Compound & Space group & Theory & Cell volume per atom [Å^3/atom] \\
\hline
rhombohedral Al$_{7}$P$_{4}$As$_{3}$ & R3m, No. 160 & DFT (PBEsol) & 21.5 \\